[PBEsol on HSE06 geometries] SiO₂/Si(110) (model 2), model's 23 Si atoms bonded to four O in the amorphous SiO2 in a stack (remark: atoms' shifts narrowly missed their lab check; one small model of the interface; the frozen core made Si's shifts 12% too large in test molecules; includes this model's interface dipole): mean initial-state Si 2p BE shift vs. the mean line inside the Si = 1.39 eV, lowest initial-state contribution to the Si 2p chemical shift from the mean peak position inside the silicon = 0.92 eV, max. initial-state Si 2p BE shift (vs. mean BE in the Si interior) = 1.69 eV
[DFT (r2SCAN)] cubic BN, Ta at the B position (Ta_{B}): net atomic charge of Ta from Bader analysis, defect charge state +2 = 2.54 e, net atomic charge of Ta from Bader analysis, defect charge state +1 = 2.17 e, net atomic charge of Ta from Bader analysis, defect charge state 0 = 1.75 e
[ωB97M-V//ωB97X-D3(BJ)] gaseous SbClBr, name: bromochloroantimony: change in cation energy upon geometry optimization from the neutral structure = -0.10 eV
[LAK on r2SCAN geometries] a-InGaZnO (In:Ga:Zn = 4:2:3), O atom (bonded to 1 In, 1 Ga and 2 Zn; 3.16 Å from the defect) at an O vacancy (charge 0; the missing O was bonded to 1 In, 1 Ga and 2 Zn; nearest metals Ga at 1.7 Å, Zn at 1.9 Å, Zn at 2.0 Å, In at 2.9 Å and Ga at 3.2 Å) (remark: such values missed their lab check; a learned potential made the glass): ¹⁷O quadrupolar coupling constant C_Q = 3.73 MHz
[RPBE//rev-vdW-DF2] acac overlayer on the (110) face of molybdenum, 1.75 nm² cell, acac: acetylacetonate (remark: not checked against measurements; a forced packing, past saturation): adsorbate formation energy, averaged over all adsorbates at 3.4/nm², with respect to CH₄(g), H₂O(g) and H₂(g) = 5.89 eV, adsorbate formation energy, averaged over all adsorbates at 4.0/nm², with respect to CH₄(g), H₂O(g) and H₂(g) = 6.54 eV, adsorbate formation energy, averaged over all adsorbates at 4.6/nm², with respect to CH₄(g), H₂O(g) and H₂(g) = 6.94 eV
[harmonic transition-state theory on RPBE//rev-vdW-DF2] the reaction BH* → B* + H* on Cu(111): log10(k_f/s⁻¹) at 200 °C = -1.9, log10(k_f/s⁻¹) at 300 °C = 0.7, log10(k_f/s⁻¹) at 400 °C = 2.5, log10 k_b (s⁻¹ per site, unit coverages) at 300 °C = 10.2
[RPBE//rev-vdW-DF2] the reaction AlH2(N(CH3)3)* → AlH2* + N(CH3)3* on Al/Sc-terminated Al3Sc(111): energy barrier for the surface reaction from the adsorbed initial state = 0.53 eV
[r2SCAN+rVV10] bare Ru(0001), reaction Ru(tmm)(CO)3 → Ru(tmm)(CO)2* + CO* (Ru(tmm)(CO)3 = tricarbonyl(trimethylenemethane)ruthenium) at a full inhibitor layer of 3-hexyne (bound by hexyne → C6H9* + ½ H2; 3.2 per nm²), less one molecule per cell,, 1.57 nm² cell (remark: not checked against measurements; the inhibitors move aside, over an unknown barrier): final-state energy with products adsorbed, relative to reactants at infinite separation = -2.25 eV